Simulation summary

formula	symmetry	system	method	remark	result
hydroxylated (-111) face of monoclinic-phase HfO2 with singly coordinated OH at 2.3 nm⁻² and bridging OH at 2.3 nm⁻²	-	gain peak (mostly the O-H stretch of weakly hydrogen-bonded OH bonded to two Hf) in the infrared difference spectrum (after less before, reacting groups only, field normal to the surface, 20 cm-1 line width) of the step O-H* + SiH3(NSi2H6) → O-SiH3* + disilazane, lateral cell size 1.3 nm²	r2SCAN+rVV10	not checked against measurements; the product may have lower forms	IR intensity increase ΔI per cell, as one line of the same peak height 14 km/mol
dehydrated amorphous SiO2 surface exposing strained silicon atoms and bearing 1.4 free OH groups per square nanometer	-	O atom (bonded to C and Si; accepting an H bond from O; one of 3 alike) of intact adsorbed (3-aminopropyl)triethoxysilane, adsorption density 0.69 nm⁻²	HSE06 ΔSCF on r2SCAN+rVV10 geometries	its lab check passed, but had no case like this; one small patch, and a learned potential made the glass; the surface is metastable, as it has a lower form	O 1s binding energy (referenced to the vacuum level of the adsorbate-free surface, calibrated to one measured line) 538.17 eV; O 1s chemical shift referenced to the substrate's own O 1s line 0.01 eV
nitrogen-containing Σ = 7 (321)[-111] symmetrical tilt boundary in face-centred cubic Cu	-	interstitial segregant, 1.05 atoms/nm² of boundary	LAK + Landauer transport	the same calculation in r2SCAN missed its lab check on pure metals' clean boundaries; may not be converged	impurity-induced excess boundary resistance (resistance × area) 0.155 fΩ m²; Sharvin-corrected specific resistance 0.317 fΩ m²; mean probability of electron backscattering at the interface 26.6 %; ballistic Landauer conductance per unit area 0.8379 ×10¹⁵ S/m²
CH4 on fluorinated bixbyite In2O3(111) (10.1 F/nm²)	-	molecularly adsorbed at 0.56 per nm²	RPBE-D3//r2SCAN+rVV10	not checked against measurements; one of several forms of this termination	energy of adsorption, negative when adsorption is favorable -0.16 eV
hydroxyl-covered monoclinic ZrO2(-111) with a bridging OH density of 4.5 × 10¹⁴ cm⁻²	-	Co atom (bonded to 5 C and Co; one of 2 alike) of intact adsorbed dicobalt hexacarbonyl tert-butylacetylene, adsorption density 0.75 nm⁻²	r2SCAN on r2SCAN+rVV10 geometries	at best metastable, as a reacted form is lower	Bader charge on Co in the ground state 0.55 e; peak-to-peak variation of the initial-state cobalt 2p3/2 shift among like atoms 0.15 eV
rock salt Zn0.67Mg0.33O with S on 8.33% of the anion sites	-	unstressed, disorder represented by a single Zn32Mg16O44S4 quasirandom cell	r2SCAN+rVV10	not checked against measurements	lattice constant a 4.321 angstrom
Al2O3(0001) (α phase, clean surface)	-	surface O atom (bonded to 3 Al, and to Si of the adsorbate; 0.1 Å above the adsorbate-free surface's top heavy atom) beside intact adsorbed SiF2, adsorption density 0.73 nm⁻²	PBEsol ΔSCF on r2SCAN+rVV10 geometries	its lab check passed, but had no case like this; partly dissociated, with a bond stretched by over 18%; at best metastable, as a reacted form is lower	O 1s binding energy (referenced to the vacuum level of the adsorbate-free surface, calibrated to one measured line) 536.96 eV; O 1s chemical shift referenced to the substrate's own O 1s line 1.50 eV
Al_Ga near the Al2O3/GaN(0001) interface	-	3.5 Å into GaN from interface 1, Ga-polarity (0001) face of GaN touching Al2O3, 4 bonds to N	HISS	one site in one model; shallow levels aren't counted	lowest-energy charge state over the entire GaN bandgap 0.00 e
magnesium oxide	-	sodium–vacancy defect pair (Na_Mg–V_O), charge 0, spin 1/2, about C4v symmetry, nucleus: O with 6 Mg at 2.09 to 2.13 Å, 2.09 Å from the atom with the most spin, mean of 4 alike	DD-PBE0 on HSE06 geometries	the sign means little, as η is near 1	¹⁷O quadrupole coupling constant -0.47 MHz
the reactant complex of the gas-phase oxidative addition Pt(CH3)2(CO) + CH3OH → PtH(CH3O)(CH3)2(CO)	-	singlet	PBE0-D3(BJ)//ωB97X-D3(BJ)	not checked against measurements	H_rel (298 K, separated reactants as zero) -67.5 kJ/mol
Si3N4/GaN structure with polar interfaces	-	N atom (bonded to 2 Si at 1.63 to 1.65 Å with an angle of 117°; 2.7 Å from the defect's centre; 3.5 Å into the amorphous Si3N4 from the interface at the Ga face (0001) of GaN) at an N vacancy (charge -1; 5.1 Å into the amorphous Si3N4 from the interface at the Ga face (0001) of GaN) in a stack	PBEsol ΔSCF on HSE06 geometries	atoms' shifts narrowly missed their lab check; one small model of the interface; includes a wider rearrangement of the stack; atoms move off their sites; a lower structure may be missing; includes this model's interface dipole	N 1s binding energy shift referenced to the average in the interior of defect-free GaN -1.91 eV; initial-state term of the N 1s XPS chemical shift, measured from the mean peak position within the GaN layer of the defect-free model -2.51 eV; final-state contribution to the N 1s binding-energy shift relative to the mean line inside defect-free GaN 0.60 eV
InAs (001) (beta2(2x4) reconstruction, otherwise clean)	-	reaction H* → H(g) (desorption of a radical) at a surface As atom, a neighbouring As bears nothing, the dimer is a top one, 2.96 nm² cell	r2SCAN+rVV10	-	As-H interatomic distance before bond rupture 1.51 angstrom
β-Ga2O3	C2/m	Hf on Ga's site next to a vacancy of O, on the Ga site with 6 O neighbours at a mean 2.00 Å and the O site with 4 Ga neighbours at a mean 2.01 Å, net spin 1 μB at charge +2 and 0 μB at charge +1, in a metastable form at charge +2 and +1	HSE06	one charge is never the lowest (negative U); the pair isn't bound at some charges	E(2+/+) - E_VBM 2.28 eV; E_CBM - E(2+/+) 1.93 eV
clean AlN(10-10) surface	-	surface N atom (bonded to 3 Al, and to C of the adsorbate; 0.1 Å above the adsorbate-free surface's top heavy atom) beside intact adsorbed W(CO)6, adsorption density 1.08 nm⁻²	r2SCAN ΔSCF on r2SCAN+rVV10 geometries	its lab check passed, but had no case like this; at best metastable, as a reacted form is lower; a bond of the surface opens	N 1s binding energy (referenced to the vacuum level of the adsorbate-free surface, calibrated to one measured line) 402.53 eV; N 1s chemical shift referenced to the substrate's own N 1s line 1.42 eV; N 1s BE shift from the substrate line (initial-state part only) 1.37 eV; ΔBE_final(N 1s) vs. substrate peak 0.05 eV
pristine RuO2(110)	-	ordered monolayer of the sulfonic acid C6H6O3S (R-SO3H → RSO3* + H*, R = phenyl, H* on a surface anion), grafting density 5.1 molecules/nm², 2 per simulation cell	r2SCAN+rVV10 on rev-vdW-DF2 geometries	not checked against measurements; r2SCAN+rVV10's magnetism here may be an artefact	work function of the bare surface 5.61 eV
Cl-doped amorphous In-Zn-O (one Cl_O, In:Zn = 1:5)	-	O site, d(In–O) = 2.04, 2.08, 2.13 Å in the defect-free cell, E_F = E_CBM, chemical potentials from ½Cl2 and ½O2	HSE06 (relaxed in HSE06)	a learned potential made the glass; not checked against measurements; one site in one model	formation energy at charge +1 1.01 eV